1. gaseous BH3(PH3), name: trihydrido(phosphine)boron: r2SCAN-D4//ωB97X-D3(BJ) (remark: not checked against measurements; the ion is at best metastable) anion VDE (anion is a weakly bound complex of fragments) 2.61 eV
2. silanol-terminated SiO₂ (α-cristobalite, (101) face) with 4.9 single ≡Si–OH sites per nm², N atom (in C6H19GaN3; bonded to H, 2 C and Ga; donating an H bond to O) of reacted Ga(NMe2)3 (turned into C6H19GaN3 (with H from the slab, on O)), coverage 0.61 per nm²: HSE06 ΔSCF on r2SCAN+rVV10 geometries (remark: its lab check passed, but had no case like this; other products may be lower) binding energy Eb of the nitrogen 1s level with respect to the vacuum level of the surface without adsorbates (calibrated to one measured line) 406.51 eV
3. gaseous Zr(MeCp)⁻, triplet, anion of: (methylcyclopentadienyl)zirconium: ωB97M-V//ωB97X-D3(BJ) (remark: the singlet is spin-contaminated, so the true gap is probably about twice this; spin-contaminated) triplet-to-singlet electronic energy change 0.29 eV
4. the product complex of the gas-phase protolysis RhCl(PF3)2 + HI → RhI(PF3)2 + HCl, singlet: PBE0-D3(BJ)//ωB97X-D3(BJ) (remark: not checked against measurements) ΔH(298 K) relative to separated reactants -107.7 kJ mol⁻¹
5. ligand-exchange pathway from Pt(CH₃)₂(CO)₂ + Si₂H₆ to PtH(CH₃)(CO)₂ + CH₃SiH₂SiH₃ in the gas phase: CCSD(T)//ωB97X-D3(BJ) (remark: not checked against measurements) ΔH_rxn at 298 K -34.3 kJ mol⁻¹
6. α-Al2O3 in R-3c, interstitial O, in its lowest form at each charge: r2SCAN (remark: not checked against measurements) (0/−2) CTL above the VBM 3.42 eV, pressure dependence of the (0/-2) level above EV, d(ET − EV)/dP 12 meV/GPa, shift per unit pressure of the (0/-2) trap depth measured from the conduction band edge, EC − ET 37 meV/GPa
7. gaseous Ir(dmae)⁻, quartet, anion of: (2-dimethylaminoethoxo)iridium: r2SCAN-D4//ωB97X-D3(BJ) (remark: a ground state's spin is unsure) electronic energy of the doublet relative to the quartet 0.21 eV
8. hydroxylated m-ZrO₂(1̄11) (4.5 bridging OH nm⁻²) after exchange of 0.8 OH nm⁻² for F, reaction OH(surface) + HF(g) → F(surface) + H2O(g), 1.33 nm² cell: RPBE//r2SCAN+rVV10 (remark: not checked against measurements) integral reaction energy at this coverage, averaged from zero coverage -0.76 eV
9. bixbyite In2O3 in Ia-3, Nb on In's site, in its lowest form at each charge: HSE06 (remark: not checked against measurements) relaxation volume in charge state +2 with the Fermi level at the valence band maximum -2.0 Å3, charge-state +2 relaxation volume, Fermi level pinned to the conduction band edge 9.9 Å3, lower bound over defect orientations of the formation energy change per unit tensile biaxial strain in the (001) plane, charge +2, Fermi level at VBM 18 meV/%, upper bound over defect orientations of the formation energy change per unit tensile biaxial strain in the (001) plane, charge +2, Fermi level at VBM 28 meV/%, minimum ∂E_form/∂ε over orientations, uniaxial tension along [110] with lateral relaxation, charge state +2, Fermi level at Ev 0 meV/%, upper limit over orientations of the formation energy vs. tensile strain slope, uniaxial stress along [110], charge +2, Fermi energy at the valence band edge 12 meV/%
10. tetragonal (P42/nmc) ZrO2 with Al on 3.12% of the cation sites, Ga on 3.12% of the cation sites and compensating vacancies on 1.56% of the O sites, stress-free, one quasi-random Zr30AlGaO63 cell: LDA (remark: not checked against measurements) shortest edge length of the pseudo-cubic unit cell 5.018 Å, second-longest pseudocubic lattice parameter 5.022 Å, longest pseudocubic lattice parameter 5.099 Å
11. perovskite BaTiO3 with 6 Hf for Ti in 8 formula units, one quasi-random cell, stress-free, space group Pmc21, pseudocubic axes a ≤ b ≤ c: LDA (remark: the same calculation in PBEsol on the r2SCAN+rVV10 structure missed its lab check; its symmetry isn't settled) ε∞,aa 5.06, high-frequency dielectric constant along b 5.07, ε∞ (E ∥ c) 4.91
12. InGaZnO₄ (amorphous), O atom (bonded to 1 In, 1 Ga and 2 Zn; 3.69 Å from the defect) at an O vacancy holding two H (charge +2; as one H on metal and a hydroxyl; the missing O was bonded to 2 In and 1 Ga; nearest metals Ga at 1.8 Å, In at 2.1 Å, In at 3.0 Å, Ga at 3.7 Å and Ga at 3.7 Å): r2SCAN (remark: such values missed their lab check; a learned potential made the glass) oxygen-17 quadrupolar coupling C_Q -1.70 MHz, EFG tensor asymmetry 0.51
13. gaseous SeH(NEtMe)⁻, doublet, in loosely held pieces, anion of: (ethylmethylamido)hydridoselenium: ωB97X-D3(BJ) ZPVE 3.079 eV
14. splitting of chemisorbed Ru(C₆H₆) into a ruthenium adatom and adsorbed C₆H₆ on Ru(0001): harmonic transition-state theory on optB88-vdW//rev-vdW-DF2 (remark: the same calculation in rev-vdW-DF2 missed its lab check on barriers; DFT didn't follow the whole path) log10 of the rate constant of the forward reaction in s⁻¹ at 200 °C 4.1, log10 of the rate constant of the forward reaction in s⁻¹ at 300 °C 5.3, log10 of the rate constant of the forward reaction in s⁻¹ at 400 °C 6.2, base-10 logarithm of the per-site reverse rate constant in s⁻¹ at 300 °C and unit coverages 3.2
15. SiH(NMe2)3 adsorbed on bare Si0.5Ge0.5(100), with buckled dimers (p(2×2)), coverage 0.82 per nm², intact: ωB97M-V//r2SCAN+rVV10 (remark: the same calculation in r2SCAN+rVV10 missed its lab check; one random arrangement of the alloy) electronic adsorption energy ΔE_ads, exothermic negative -2.05 eV
16. reaction chain-C6* → 2 CCC* on Al/Sc-terminated Al3Sc(111), chain-C6: a chain of bare carbon atoms: optB88-vdW//rev-vdW-DF2 (remark: not checked against measurements) reaction energy E_rxn, non-interacting separate adsorbates -0.27 eV
17. amorphous Si3N4 with 4.3 NH2 and 4.3 NH per nm², carrying the product of N-H* + Ru(C6H6)(chd) → N-Ru(C6H6)(chd·H)*, H2 adsorbed, 1.16 nm² cell: r2SCAN+rVV10 (remark: one patch of a glass that a learned potential made; the precursor's own reaction is doubtful; the slab has a lower form) closest H···N contact, H of the molecule to N of the surface 2.68 Å, adsorbate net charge from Bader analysis -0.01 e
18. non-crystalline In–Ga–Zn oxide with [In]:[Ga]:[Zn] = 1:1:4, In atom (neighbours O at 2.08, 2.09, 2.13, 2.15 and 2.15 Å; nearest metal Zn at 2.88 Å; 4.83 Å from the defect) at an O vacancy (charge +1; the missing O was bonded to 1 In and 2 Zn; nearest metals Zn at 1.6 Å, Zn at 1.7 Å, Zn at 2.7 Å, In at 3.0 Å and In at 3.1 Å): HSE06 on r2SCAN geometries (remark: not checked against measurements; a learned potential made the glass; it may ionize in a larger cell; this method's Ga and In couplings were 30 to 70% too small in two measured radicals; the isotropic part lacks core polarization; this form is never the stable one in HSE06) ¹¹⁵In isotropic hyperfine coupling constant 49.6 MHz, smallest-magnitude eigenvalue of the In-115 hyperfine matrix 48.7 MHz, intermediate-magnitude principal value of the ¹¹⁵In hyperfine tensor 49.0 MHz, principal hyperfine parameter Aii of ¹¹⁵In (largest in magnitude) 51.2 MHz
19. free-standing rutile (P42/mnm) TiO₂(100) slab with 3 cation layers, bare: HSE06 on r2SCAN+rVV10 geometries (remark: not checked against measurements; these methods wrongly put other TiO2 phases below rutile) relative energy E_rel (bulk P42/mnm rutile = 0) 498.6 meV per cation
20. otherwise bare Ge(001)-(2×1), reaction H* + H* → H2(g) (recombinative desorption) at neighbouring atoms of two dimers in one row (Ge-H and Ge-H), 2.56 nm² cell: RPBE//r2SCAN+rVV10 (remark: r2SCAN+rVV10 missed its lab check on barriers) ΔE‡ 1.30 eV, reverse reaction barrier relative to the adsorbed product state 0.81 eV
21. *Si₂Cl₆ → *SiCl₂SiCl₃ + *Cl on C54-TiSi₂(111) (Si-terminated): harmonic transition-state theory on RPBE//rev-vdW-DF2 base-10 logarithm of the per-site reverse rate constant in s⁻¹ at 300 °C and unit coverages 1.7, log10 of the reaction probability per gas-surface collision at 300 °C -16.1
22. F_O in amorphous In-Ga-Zn-O (In:Ga:Zn = 10:1:1), at an O site originally bonded to Zn at 1.97 Å, In at 2.13 Å, Ga at 2.15 Å, In at 2.21 Å, Fermi level at the conduction band minimum, against ½F2 and ½O2: r2SCAN (remark: a learned potential made the glass; not checked against measurements; one site in one model) E^f (q = +1) -1.82 eV
23. Langmuir–Hinshelwood step SiBr* + H* → HBr* + Si* on Si-terminated tetragonal MoSi₂(112): rev-vdW-DF2 Si-Br bond length in the transition state (breaking bond) 3.24 Å, length of the forming Br-H bond in the transition state 1.72 Å, rigid-slab imaginary frequency at the first-order saddle point, given as a positive number 202 1/cm, net adsorbate charge at the transition state from Bader analysis -0.32 e, ΔZPE‡ (forward) -0.11 eV
24. 4H-SiC in P6₃mc, hexagonal, H–B complex (Hᵢ–B_Si), 4H polytype, charge -1, spin 1/2, on the hexagonal site of Si, about C3v symmetry, nucleus: C with 4 Si at 1.88 to 1.89 Å, 3.55 Å from the atom with the most spin, mean of 3 alike: DD-PBE0 on HSE06 geometries A_iso(¹³C) 18.9 MHz, anisotropic ¹³C HFC A_aniso (A∥ = A_iso + 2A_aniso) 0.22 MHz, ∫(ρ↑ − ρ↓) dV over the atom's Voronoi cell 0.003 electrons
25. hexagonal WC in P6̄m2, hexagonal, O randomly substituted for C, 11.8 per 100 lattice sites, or 24% of the C sites: PBEsol crystallographic density Dx 15.7 g/cc, ΔV/V0 vs. the defect-free crystal with equal site count (uncertainty ≥ 0.5 percentage points) 1.0 %
26. non-crystalline In–Ga–Zn oxide with [In]:[Ga]:[Zn] = 3:1:2, In atom (bonded to 6 O at 2.11 to 2.49 Å), defect-free, quenched sample 4: HSE06 on r2SCAN geometries (remark: such values missed their lab check, which had only other elements; a learned potential made the glass) ¹¹⁵In C_Q -195 MHz
27. fluorite-type AuGa₂: PBEsol + Boltzmann transport with electron-phonon scattering (remark: the same calculation in r2SCAN missed its lab check on Hall coefficients for a constant mean free path) weak-field ordinary Hall coefficient at 295 K 1.08 ×10⁻¹⁰ m³/C, 295 K carrier Hall mobility (phonon scattering only) 11 cm2/V·s
28. CH₂CHCHCH₂* + O* → CH₂CHCCH₂* + OH* on Ir(211): r2SCAN+rVV10//rev-vdW-DF2 (remark: not checked against measurements) reaction energy E_rxn, non-interacting separate adsorbates 0.42 eV
29. reaction MoCl4(g) + Si2H6(g) → Mo(s) + 2 SiCl2(g) + 3 H2(g): CCSD(T) with measured sublimation enthalpies heat of reaction at 298 K (ΔH) -0.84 eV
30. β-ZrF₄(100) surface, reaction Zr(acac)2* + 2 F* → Zr vacancy + ZrF2(acac)2(g) at a top Zr atom (originally bonded to 6 F), 1.54 nm² cell: HSE06-D3(BJ)//r2SCAN+rVV10 (remark: not checked against measurements; crowded by its periodic images) desorption energy (E_des) of the etch product 4.14 eV
31. organosilicate glass (SiCOH) with 25% of its bridges as Si-CH₂-Si (Si₃₂C₁₆O₄₈H₃₂ model), reaction Si-C + NH3 → Si-NH2 + H-C of one molecule with one Si-C bond, at one 1.86 Å bond picked for a low transition state, with the attacked Si bonded to 2 O and 2 C, and the leaving C to 2 H and 2 Si at angles of 105°, 106° and 126° to the bond: r2SCAN+rVV10 (remark: the glass is a bond-switching model) zero-point vibrational energy correction for the pre-reactive complex with respect to the separated molecule and glass 0.03 eV, zero-point correction to ETS, with the free gas and the empty glass as reference 0.02 eV, zero-point energy correction to the reaction energy (relative to the free gas and the empty glass) 0.09 eV
32. gas-phase reaction TiCl3(NEtMe) → TiCl3(NHMe) + C2H4: transition-state theory on ωB97M-V//PBE0-D3(BJ) (remark: not checked against measurements) log10 k_uni (s⁻¹) in the high-pressure limit at 200 °C -19.6, log10 k_uni (s⁻¹) in the high-pressure limit at 300 °C -13.7, log10 k_uni (s⁻¹) in the high-pressure limit at 400 °C -9.6